We ran ωB97M-V/SMD//B3LYP-D4 on the aqueous oxidation of the Si-H bond of SiH(CH3)2-H (a cluster model of hydrogen-rich SiC or SiCO) by H2O2 (3 additional explicit water molecules, 1 M etchant, single-step oxidation) (remark: this method missed its lab check; the change with temperature is unreliable) and found that its Gibbs energy barrier at 80 °C (largest rise from the reactants or any minimum reached first) is 157.0 kJ/mol and its log10 of the Eyring rate per bond in s⁻¹ (80 °C, 1 mol/L of etchant) is -10.4.